Computed values

TlNdSe2 (R-3m) / r²SCAN+rVV10 / D_calc 6.92 g/cm3 / decomposition energy ΔE_d (compound minus competing phases) -30 meV per atom
LiGaSn (P-6m2) / r2SCAN / D_calc 5.17 g/cm3 / cohesive energy (E_coh) 2.83 eV/atom / electronic density of states at the Fermi level N(E_F) 0.09 per eV per atom
BiCuI (R-3m) / r²SCAN+rVV10 / D_calc 7.12 g/cm3
LaPdAs (P63/mmc) / r2SCAN / D_calc 7.90 g/cm3 / cohesive energy (E_coh) 5.03 eV/atom / electronic density of states at the Fermi level N(E_F) 0.12 per eV per atom
LaY2Si (R-3m) / r2SCAN / D_calc 4.31 g/cm3 / decomposition energy ΔE_d (compound minus competing phases) 308 meV per atom / cohesive energy (E_coh) 4.42 eV/atom / electronic density of states at the Fermi level N(E_F) 0.94 per eV per atom
beta-PtI2 / r²SCAN+D4 / D_calc 7.48 g/cm3; vs experiment: density 7.65 g/cm³
La4O4TeSe (P4/mmm) / r2SCAN / D_calc 6.36 g/cm3 / decomposition energy ΔE_d (compound minus competing phases) 6 meV per atom / cohesive energy (E_coh) 6.53 eV/atom
Ti2GaN (P63/mmc) / r2SCAN / D_calc 5.78 g/cm3 / decomposition energy ΔE_d (compound minus competing phases) -41 meV per atom / cohesive energy (E_coh) 5.57 eV/atom / electronic density of states at the Fermi level N(E_F) 0.41 per eV per atom; vs experiment: density 5.75 g/cm³ (theoretical density from lattice parameters)
SnCl3F (C2221) / r²SCAN+rVV10 / D_calc 2.92 g/cm3 / decomposition energy ΔE_d (compound minus competing phases) 14 meV per atom / cohesive energy (E_coh) 3.22 eV/atom
Sr2Pt2In (C2/c) / r2SCAN / D_calc 8.97 g/cm3 / decomposition energy ΔE_d (compound minus competing phases) -30 meV per atom / cohesive energy (E_coh) 4.39 eV/atom / electronic density of states at the Fermi level N(E_F) 0.35 per eV per atom
IrAlSi (F-43m) / PBEsol / D_calc 8.67 g/cm3 / electronic density of states at the Fermi level N(E_F) 0.54 per eV per atom
KPt3Pb4 (R-3m) / r2SCAN / D_calc 9.92 g/cm3 / cohesive energy (E_coh) 3.92 eV/atom / electronic density of states at the Fermi level N(E_F) 0.343 per eV per atom
Na5Co2Al3O10 (C2/m) / r²SCAN+rVV10 / D_calc 4.25 g/cm3 / decomposition energy ΔE_d (compound minus competing phases) 3 meV per atom / cohesive energy (E_coh) 5.12 eV/atom
Al5AsO9 (Cmc21) / r2SCAN / D_calc 3.45 g/cm3 / decomposition energy ΔE_d (compound minus competing phases) 25 meV per atom / cohesive energy (E_coh) 6.04 eV/atom
LiSr2ReO6 (R-3) / r2SCAN / D_calc 6.33 g/cm3 / cohesive energy (E_coh) 5.55 eV/atom
RbGeI3 (Cc) / r²SCAN+rVV10 / D_calc 4.57 g/cm3 / decomposition energy ΔE_d (compound minus competing phases) 14 meV per atom / cohesive energy (E_coh) 2.73 eV/atom
NbVO5 (P21/m) / r²SCAN+rVV10 / D_calc 4.54 g/cm3 / decomposition energy ΔE_d (compound minus competing phases) 64 meV per atom / cohesive energy (E_coh) 6.38 eV/atom
ordered GaBr1.5Cl0.5 (Cm) / r²SCAN+D4 / D_calc 3.73 g/cm3 / decomposition energy ΔE_d (compound minus competing phases) 1 meV per atom
In2Ta4O11 (R-3c) / r2SCAN / D_calc 8.75 g/cm3 / cohesive energy (E_coh) 6.68 eV/atom
Na3H(OH)2 (C2) / r2SCAN / D_calc 2.01 g/cm3 / decomposition energy ΔE_d (compound minus competing phases) 17 meV per atom / cohesive energy (E_coh) 3.13 eV/atom
SrBeF4 (Pna21) / r2SCAN / D_calc 3.93 g/cm3 / decomposition energy ΔE_d (compound minus competing phases) 8 meV per atom
Cs4K2(O2)3 (Immm) / r2SCAN / D_calc 4.02 g/cm3 / decomposition energy ΔE_d (compound minus competing phases) 28 meV per atom / cohesive energy (E_coh) 2.92 eV/atom
CaPbSb2I4 (P3m1) / r²SCAN+rVV10 / D_calc 5.28 g/cm3 / decomposition energy ΔE_d (compound minus competing phases) 49 meV per atom / cohesive energy (E_coh) 3.01 eV/atom
CaFe2As2 (I4/mmm) / r2SCAN / D_calc 5.39 g/cm3 / cohesive energy (E_coh) 4.01 eV/atom / electronic density of states at the Fermi level N(E_F) 0.11 per eV per atom